Calculated properties

r2SCAN gives polar orthorhombic (Pca21) ZrO2 ((011) film at +3% biaxial strain) (remark: not checked against measurements) a theoretical E_gap of 4.4 eV. HSE06 on r2SCAN+rVV10 geometries predicts that Pca2₁ Hf0.5Zr0.5O2 with 12.5% Ti on the cation sites ((111) film at 0% biaxial strain, one quasi-random Hf14Zr14Ti4O64 cell, uniform polarization reversal with the polar and spacer layers swapping roles) (remark: another path to the same state is lower) has a theoretical E_gap (at the transition state) of 5.0 eV.